Simulation summary

Crystal	Symmetry	Case	Theory	Remark	Result
HfPdZn2 intermetallic	F-43m, #216	(110) surface plane, 4.4 Å slab	r2SCAN	-	surface energy σ 1.47 J m⁻²
titanium rhodium silicide (TiRh2Si)	I4/mmm, #139	neutral antisite Si on the Rh sublattice, 32-atom cell, μ_i = μ_i(pure element)	r2SCAN+SOC	doubtful: it includes the strain energy of another functional's geometry	formation energy E_f 2.61 eV